## wurtzite MgSe [P6₃mc, hexagonal]
r2SCAN meta-GGA results
average static dielectric constant: 6.6
average polar phonon energy: 43 meV
average phonon energy: 24 meV